Calculated properties

Q: What does SevenNet-l3i5 (machine-learned potential) give for 2H-AlN (biaxially strained by -1.6% in the (0001) plane)?
A: The lowest ω_opt(Γ) (< 0 if imaginary) is 230.5 cm-1.

Q: What does MACE-MPA-0 (machine-learned potential) give for a 2D sheet of ordered Cd₀.₅Zn₀.₅Cl₂ (both in-plane lattice constants changed by +1.2%)?
A: The lowest ω_opt(Γ) (< 0 if imaginary) is 45.55 cm-1.

Task: estimate the PBEsol result for InAl₂P₂As in Imm2.
Answer: lowest ω_opt(Γ) (< 0 if imaginary) 70.28 cm-1

Task: estimate the MACE-MPA-0 (machine-learned potential) result for Ti₂N₂O in Cmc2₁.
Answer: lowest ω_opt(Γ) (< 0 if imaginary) 79.72 cm-1